DFT results

formula	system	functional	remark	result
free-standing 8-cation-layer (112̄0) slab of hexagonal P-3m1 La₂O₃	HF adsorbed on both surfaces at 2 per 41 Å² each, indexed to lattice parameters 3.9, 3.9 and 6.1 Å	r2SCAN+rVV10	not checked against measurements	mean cation–anion bond length in cation layer 1 (numbered from the surface, average of the two faces) 2.447 Å; mean cation–anion bond length in cation layer 2 (numbered from the surface, average of the two faces) 2.467 Å; mean cation–anion bond length in cation layer 3 (numbered from the surface, average of the two faces) 2.439 Å; mean cation–anion bond length in cation layer 4 (numbered from the surface, average of the two faces) 2.447 Å
vacuum-separated Hf₀.₅Zr₀.₅O₂ (011) slab containing 8 cation layers and constructed from the monoclinic structure (space group P21/c)	alternating Hf/Zr layers, coverage of 1 NH₃ per 38 Å² surface cell on each side	r2SCAN+rVV10	not checked against measurements; sensitive to the arrangement of H	mean metal–ligand bond distance ⟨d⟩ in metal layer 1 numbered from the termination with the higher vacuum level 2.096 Å; mean metal–ligand bond distance ⟨d⟩ in metal layer 2 numbered from the termination with the higher vacuum level 2.134 Å; mean metal–ligand bond distance ⟨d⟩ in metal layer 3 numbered from the termination with the higher vacuum level 2.131 Å; mean metal–ligand bond distance ⟨d⟩ in metal layer 4 numbered from the termination with the higher vacuum level 2.132 Å; mean metal–ligand bond distance ⟨d⟩ in metal layer 5 numbered from the termination with the higher vacuum level 2.132 Å; mean metal–ligand bond distance ⟨d⟩ in metal layer 6 numbered from the termination with the higher vacuum level 2.132 Å